| Compound | Symmetry | Method | Remark | Density of states within about 0.2 eV of the Fermi level [states/eV per atom] |
|---|---|---|---|---|
| AgCu2Sn4 | R-3m | rMGGAC | doubtful | 0.401 |